crystal; space group; method; result
Sc2FeGa8; P4/mmm, No. 123; r²SCAN; "average Bader volume per Sc atom 11.2 Å3; average Bader volume per Fe atom 13.2 Å3; average Bader volume per Ga atom 18.1 Å3"
Sc5Mg2Ni2Pd; P4/mbm, No. 127; r²SCAN; "electric field gradient V_zz at Mg -0.48 ×10²¹ V/m²; EFG asymmetry (Mg) 0.55; absolute value of eQV_zz/h at the magnesium nucleus 2.30 MHz; highest pure quadrupole resonance frequency of magnesium 0.655 MHz; electric field gradient V_zz at Ni -5.17 ×10²¹ V/m²; EFG asymmetry (Ni) 0.93"